Calculated properties

Within r²SCAN, KPbF3 [R3c] is found to have a density of 5.24 g/cm³, an energy above the lowest-energy combination of other phases of 7 meV atom⁻¹ and a crystal binding energy relative to isolated atoms of 3.96 eV/atom.
KNaSiF$_6$ [F$\bar{4}$3m, #216] was studied in r²SCAN, where its electronic part of the relative permittivity (ε$_{el}$) equals 1.81.
Within an optimally tuned hybrid, Ca(SCN)$_2$ [Pm, #6] is found to have a computed E$_g$ of 5.78 eV.
Within DFT-LDA, Li$_3$Al$_2$Nb$_3$O$_{12}$ [R3, #146] is found to have a ΔE$_f$ of -2.98 eV/atom.
Within r²SCAN, NaCuHfSe$_3$ [Cmcm, #63] is found to have a conduction-band density of states effective mass of 0.96 mₑ, an electron effective mass in the lightest direction of 0.21 mₑ, a m*$_e$ along the heaviest axis of 2.69 mₑ, a splitting between the lowest and next conduction bands at the conduction band minimum of 0.16 eV, a valence-band DOS effective mass of 1.29 mₑ and a lowest hole effective mass in any crystal direction of 0.21 mₑ.
Cu$_3$Ga$_3$Se$_4$Br$_4$ [I222, #23] was studied in HSE, where its computed E$_g$ equals 2.04 eV.
Within r2SCAN+rVV10, Sr$_8$H$_8$I$_5$Br$_3$ [P4mm, #99] is found to have a maximum Brillouin figure of merit n⁷p²/(ρv) of 373.9 10⁻⁹ m² s/kg, a mean refractive index change per unit pressure of 29.59 10⁻³ per GPa, a maximum stress-optic coefficient of 11.78 per TPa and a max. AOFM for longitudinal acoustic waves of 56.7 10⁻¹⁵ s³/kg.
Within HSE, SrBe$_3$O$_4$ [P$\bar{6}$2c, #190] is found to have a computed smallest direct band-gap energy E$_g$,dir of 5.73 eV.
Within r2SCAN+rVV10, MgBr$_2$ [I$\bar{4}$2d, #122] is found to have a net magnetic moment μ of 0.00 μB per atom.
t-ZrO$_2$ was studied in r²SCAN, where its Fröhlich electron–LO-phonon coupling constant α for the conduction band equals 2.49, its binding energy of the large electron polaron equals 175.2 meV, its high-frequency dielectric constant ε$_∞$ used in the polaron model equals 5.07, its static dielectric constant used in the polaron calculation equals 55.9 and its ⟨ħω_LO⟩ equals 68 meV.
Cs$_2$MnTe$_2$ [Ibam, #72] was studied in r2SCAN+rVV10, where its maximum on-site magnetic moment equals 4.33 Bohr magnetons, its μ_0M_s equals 0.00 T and its FM stabilisation energy against the most favourable competing order equals -95 meV per magnetic atom.
Within r2SCAN, of the electrons alone, Li$_2$PtSe$_2$ [Cmc2$_1$, #36] is found to have a refractive index anisotropy (Δn) of 0.912 and an optical index n of 2.909.
CaRh2 [Fd-3m] was studied in r2SCAN+rVV10, where its ΔE$_f$ equals -0.42 eV/atom.
Within HSE, BaGaSnH [P3m1, #156] is found to have a ΔE$_f$ of -0.58 eV/atom.
CaNbO3(OH) [Pc] was studied in r²SCAN, where its net magnetic moment μ equals 0.00 μB per atom.
Within r2SCAN+D4, Bi(TeO$_3$)F [P2$_1$, #4] is found to have a static ε$_r$ of 20.3.